Computed values

Within LAK on r2SCAN geometries, an H atom (of a hydroxyl; nearest O at 0.967 and 2.72 Å; its O has In at 2.14 Å (which has 6 O), In at 2.17 Å (5 O)) at interstitial H (charge +1; as a hydroxyl; nearest metals In at 2.6 Å, In at 2.7 Å, Ga at 3.0 Å, Ga at 3.1 Å and Zn at 3.1 Å) in low-density a-InGaZnO4 model with ρ = 5.24 g·cm⁻³ (remark: such values missed their lab check, which had only other elements; a learned potential made the glass) is found to have a quadrupole coupling C_Q of ²H of 0.304 MHz and a field-gradient asymmetry η of 0.01.